{"formula": "Ru3Ni", "sg": "Pmm2", "case": "(001) in-plane biaxial strain of +1.5%", "xc": "vdW-DF-cx", "DOS near EF (about ±0.2 eV) [states/eV per atom]": 1.029, "Fermi-surface average of vF [10⁵ m/s]": 3.546}
{"formula": "ordered Hf0.25Ti0.75Ge", "sg": "Pmmm", "case": "[100], [010] shear strain component = +2.25%", "xc": "LAK", "DOS near EF (about ±0.2 eV) [states/eV per atom]": 0.438}
{"formula": "HfNi5As", "sg": "P4/mmm", "case": "with the lattice vectors of TiNi5As", "xc": "vdW-DF2", "DOS near EF (about ±0.2 eV) [states/eV per atom]": 0.441}
{"formula": "VNbCo6", "sg": "P-6m2", "xc": "DFT-PBEsol", "DOS near EF (about ±0.2 eV) [states/eV per atom]": 0.874}
{"formula": "HfZr2NiSi4", "sg": "Pm", "xc": "DFT (LDA)", "DOS near EF (about ±0.2 eV) [states/eV per atom]": 0.554}
{"formula": "Sc2Cu2Ga", "sg": "P4/mbm", "case": "uniaxial [110] strain of -1.2%", "xc": "DFT-r2SCAN", "remark": "doubtful", "DOS near EF (about ±0.2 eV) [states/eV per atom]": 0.675, "strain energy [meV/atom]": 0.969}
{"formula": "Zr2MoGa2", "sg": "P4/mbm", "xc": "DFT-PBEsol", "DOS near EF (about ±0.2 eV) [states/eV per atom]": 0.625}
{"formula": "Fe3Co4Si2", "sg": "P-3m1", "xc": "DFT-r2SCAN", "DOS near EF (about ±0.2 eV) [states/eV per atom]": 0.379, "spin polarization around the Fermi energy [%]": -8.13, "maximum atom-resolved spin moment [Bohr magnetons]": 2.954}
{"formula": "ordered LuTe0.5S0.5", "sg": "R-3m", "xc": "PBEsol+U", "DOS near EF (about ±0.2 eV) [states/eV per atom]": 0.348, "Fermi-surface average of vF [10⁵ m/s]": 3.957}
{"formula": "Ti2Co4Al3", "sg": "P-3m1", "xc": "DFT-r2SCAN", "DOS near EF (about ±0.2 eV) [states/eV per atom]": 0.440, "spin polarization around the Fermi energy [%]": 16.90, "VRH shear modulus G [GPa]": 87.29, "modulus of elasticity (Hill average) [GPa]": 218.9, "elastic modulus C11 [GPa]": 274.5, "elastic modulus C12 [GPa]": 73.10}
{"formula": "MgIr2Al2", "sg": "Pmmn", "xc": "DFT-HSE06", "DOS near EF (about ±0.2 eV) [states/eV per atom]": 0.237}
{"formula": "Co2Ag3Ir3", "sg": "Amm2", "xc": "DFT-PBEsol", "DOS near EF (about ±0.2 eV) [states/eV per atom]": 1.202, "spin polarization around the Fermi energy [%]": -14.58, "maximum atom-resolved spin moment [Bohr magnetons]": 1.328}
{"formula": "Hf2NiAl3", "sg": "R-3m", "xc": "DFT (LDA)", "DOS near EF (about ±0.2 eV) [states/eV per atom]": 0.894, "VRH shear modulus G [GPa]": 96.16, "modulus of elasticity (Hill average) [GPa]": 238.4, "elastic modulus C11 [GPa]": 283.2, "elastic modulus C12 [GPa]": 76.86, "elastic modulus C13 [GPa]": 91.31}
{"formula": "Hf6TlGaN", "sg": "F-43m", "xc": "DFT-r2SCAN", "DOS near EF (about ±0.2 eV) [states/eV per atom]": 0.808}
{"formula": "Ti3PtB4", "sg": "Pmmm", "xc": "DFT-PBEsol", "DOS near EF (about ±0.2 eV) [states/eV per atom]": 0.317}
{"formula": "Zr2InN MAX phase", "xc": "MGGAC", "DOS near EF (about ±0.2 eV) [states/eV per atom]": 0.401}
{"formula": "C15 ZrCo2", "case": "+1.5% biaxial strain in (001), no Poisson relaxation", "xc": "LAK", "DOS near EF (about ±0.2 eV) [states/eV per atom]": 1.282}
{"formula": "Mn2Co5Pt", "sg": "P4mm", "case": "+1% biaxial strain in the (110) plane", "xc": "DFT-PBEsol", "DOS near EF (about ±0.2 eV) [states/eV per atom]": 1.040, "spin polarization around the Fermi energy [%]": -23.76, "maximum atom-resolved spin moment [Bohr magnetons]": 3.313, "strain energy [meV/atom]": 2.139, "average in-plane normal stress (+ tensile, − compressive) [GPa]": 3.217}
{"formula": "Cu2CdSnSTe3", "sg": "Cm", "xc": "PBEsol+D3(BJ)", "DOS near EF (about ±0.2 eV) [states/eV per atom]": 0.068}
{"formula": "Co3Al4", "sg": "I4/mmm", "case": "+1.5% biaxial strain in the (001) plane, other dimensions held", "xc": "DFT-HSE06", "DOS near EF (about ±0.2 eV) [states/eV per atom]": 0.172, "spin polarization around the Fermi energy [%]": 27.87, "maximum atom-resolved spin moment [Bohr magnetons]": 1.672}
{"formula": "CoPd2AuIn2", "sg": "P-4m2", "xc": "DFT-r2SCAN", "DOS near EF (about ±0.2 eV) [states/eV per atom]": 0.358, "spin polarization around the Fermi energy [%]": -16.97, "maximum atom-resolved spin moment [Bohr magnetons]": 1.973}
{"formula": "Pd2AuSn", "sg": "P4/mmm", "xc": "optB88-vdW", "DOS near EF (about ±0.2 eV) [states/eV per atom]": 0.599, "Fermi-surface average of vF [10⁵ m/s]": 4.470, "VRH shear modulus G [GPa]": 23.56, "modulus of elasticity (Hill average) [GPa]": 66.87, "elastic modulus C11 [GPa]": 177.4, "elastic modulus C12 [GPa]": 96.53}
{"formula": "SrMg2Ag4", "sg": "I4/mmm", "xc": "r2SCAN+D3(BJ)", "remark": "doubtful", "DOS near EF (about ±0.2 eV) [states/eV per atom]": 0.326}
{"formula": "Pt2Al3", "sg": "P6_3/mmc", "case": "at a pressure of 9 GPa", "xc": "DFT (LDA)", "DOS near EF (about ±0.2 eV) [states/eV per atom]": 0.383}